Calculations on intermetallic Nb5Ir in #12 with r2SCAN yield a mean atomic volume of 17.3 A^3/atom.
With vdW-DF3-opt2, we obtain for Si3GeC4 in #38 (under an applied pressure of 6 GPa) a mean atomic volume of 11.0 A^3/atom.
With WC, we obtain for intermetallic HfTi2Cu in #123 a mean atomic volume of 16.5 A^3/atom.
With HSE06+D3, we obtain for GeH3Cl in #36 a mean atomic volume of 17.0 A^3/atom.